| Formula | Space group | System | Functional | Result |
|---|---|---|---|---|
| rhombohedral Ra4GdIr3O12 | R-3m | - | HSE06 | calculated direct band gap 1.10 eV |
| triclinic C3H8Cl5N2NaO2Os | P-1 | 189Os Mössbauer parameters | r²SCAN+rVV10 | eQV_zz(Os) 30.19 mm/s; Vzz(Os) 42.4 ×10²¹ V/m²; EFG asymmetry parameter η at the Os site 0.33 |
| Cs2HgGaI3 | Immm | - | r²SCAN+rVV10 | Vzz(Hg) -76.8 ×10²¹ V/m²; EFG asymmetry parameter η at the Hg site 0.01 |
| ZrOsGe | P-62m | - | r2SCAN | magnitude of CQ(Os) 295 MHz; highest-frequency Os NQR line 149 MHz |